Simulation summary

PBE0-D3(BJ) run on gaseous [Sc(NH2)3]2 finished: shortest Sc–N bond distance between the central atom and a ligand = 1.999 angstrom, maximum centre–ligand Sc–N bond distance = 2.192 angstrom, intrinsic atomic orbital partial charge on the central scandium = 1.36 e, QTAIM charge on the central Sc = 2.03 e, d(M···M), M = central atom = 3.272 angstrom
r2SCAN run on GaN in P63mc, ordered alloy with Sc on 1 of 4 Ga sites, wurtzite structure, neutral Ga3ScN4 cell of symmetry P3m1, Sc fills whole (0001) planes, in tension along [0001], other stresses relaxed finished: minimum Sc–N distance at maximum stress among atoms that are neighbors in the unstrained crystal = 2.04 angstrom, max. Sc-N interatomic distance at max. stress (zero-strain neighbor list) = 2.51 angstrom, minimum Ga–N distance at maximum stress among atoms that are neighbors in the unstrained crystal = 1.97 angstrom, max. Ga-N interatomic distance at max. stress (zero-strain neighbor list) = 2.24 angstrom